Calculated properties

compound, space group, case, functional, remark, result
VMo4Si10, I4/mmm, -, SevenNet-0 (machine-learned potential), -, elastic stiffness coefficient c44 52.68 GPa; isotropic Poisson ratio (VRH) 0.365
Hf₂NbGa, -, "(110) film, approximately 7 Å thick, with In on the outermost Ga sites", HSE06 hybrid DFT, -, WF 4.6 eV
CTAS (Ca₃Al₃Si₂TaO₁₄), -, "Cd_Al, sublattice concentration 1/9", r2SCAN meta-GGA, doubtful: the cell isn't fully relaxed, energy of substitution 7.8 eV
Cs₄Li₄Se₃S, Cm, -, DFT (PBEsol), doubtful: it relaxed to a cell whose proportions differ from the given one's by over 8%, atomic volume 37 Å³ per atom
La₂AsSe, I4₁/amd, -, r²SCAN+SOC, -, formation energy from the elements -2.1 eV per atom
Y2PdAs2, P63mc, -, r2SCAN meta-GGA, -, computed band gap 0.0 eV
TiGeO₄, Cmmm, "Ga_Ge, sublattice concentration 1/4", r²SCAN+SOC, -, computed largest spacing between adjacent energy levels near the Fermi level 1.910 eV; computed HOMO-LUMO gap 0.000 eV
Ag₅PO₄Se, P4/nmm, -, HSE06 hybrid DFT, -, computed largest spacing between adjacent energy levels near the Fermi level 1.382 eV; computed HOMO-LUMO gap 1.382 eV
Ba₃Si₂As₄, C2/c, "(001)-oriented surface, t_film = 12.9 Å", HISS+SOC, -, electron affinity χ 2.7 eV
La₆BiSb₃Te₂, P1̄, -, DFT (PBEsol), -, electronic density of states near the Fermi level (within about 0.4 eV) 0.387 states/eV per atom
InGa₅P₂As₄, Pmm2, "V_Ga⁰ (site 4 of 5), 24 atoms/cell", DFT (PBEsol), -, average outward relaxation of the first-neighbor shell around the defect -0.242 angstrom; max. displacement of host atoms 0.386 angstrom
LiNi₂IO₆, R3, "V_Li⁰, 40 atoms/cell", r²SCANh, -, computed largest spacing between adjacent energy levels near the Fermi level 2.315 eV; computed HOMO-LUMO gap 0.000 eV; net magnetic moment of the simulation cell (spin only) 1 Bohr magnetons; largest local magnetic moment (spin contribution) 1.713 Bohr magnetons